With r2SCAN, we obtain for intermetallic Cs2AuSn2 (space group I-4, No. 82) a V/N of 50.7 Å3/atom.
With r2SCAN+D4, we obtain for N4S4F4 (space group P-421c) a crystallographic density D_x of 2.49 g/cc and a ΔE vs. competing phases of 403 meV/atom. In experiments on it, the density is 2.326 g/cm³ (tetragonal, 293 K).
With PBE, we obtain for Cs3Fe3O4(SeO3)2 (space group C2, No. 5) a largest local moment of 3.16 Bohr magnetons, a volume magnetization μ_0M of 0.00 T and an energetic preference for ferromagnetism over the lowest-lying alternative ordering of -613 meV per magnetic atom.
With r2SCAN+U, we obtain for CuCoO3 (space group R-3) a largest local moment of 0.92 Bohr magnetons, a volume magnetization μ_0M of 0.00 T and an energetic preference for ferromagnetism over the lowest-lying alternative ordering of -44 meV per magnetic atom.
With HSE06, we obtain for the rubidium protactinium selenide RbPaSe3 (space group Pnma, No. 62) a calculated direct band gap of 1.73 eV.
With r2SCAN, we obtain for the cesium bismuth sulfide Cs2Bi4S7 (space group C2/m, No. 12) a heat of formation of -0.70 eV per atom.
With r2SCAN, we obtain for intermetallic Hf2RuPt (space group Fm-3m, No. 225) a net magnetization of 0.05 μB/atom.
With PBE, we obtain for the barium molybdenum oxide Ba3MoO6 (space group Fm-3m, No. 225) a V/N of 17.6 Å3/atom.